- molybdenum aluminum boride Mo2AlB2 (space group P4/mbm): r2SCAN electrons per atom (filled shells, Mo 4d) 5.3, band centre from the Fermi level (filled shells, Mo 4d) -2.91 eV, electrons per atom (filled shells, Al 3p) 1.8, band centre from the Fermi level (filled shells, Al 3p) -4.72 eV, electrons per atom (filled shells, B 2p) 2.5, band centre from the Fermi level (filled shells, B 2p) -4.42 eV
- TiPd6Pt (space group P4/mmm): r2SCAN plasma frequency 4.06 eV, rms Fermi velocity 3.05 ×10⁵ m/s, resistivity times mean free path 11.1 ×10⁻¹⁶ Ω m², lowest plasma frequency 3.89 eV, highest plasma frequency 4.14 eV, resistivity times mean free path along best axis 10.6 ×10⁻¹⁶ Ω m²
- titanium tin nitride Ti6Sn2N (space group Fm-3m): r2SCAN unscreened plasma energy of free electrons 1.92 eV, lowest plasmon 16.48 eV, sunlight absorbed by an opaque piece 45 %, daylight through a 10 nm film 25 %, mean interband ε2 from 800 to 2500 nm 42
- KEuSiSe4 (space group P21/m): r2SCAN+rVV10 mean Bader charge (K) 0.83 e, mean Bader charge (Eu) 1.63 e, mean Bader charge (Si) 2.22 e, mean Bader charge (Se) -1.17 e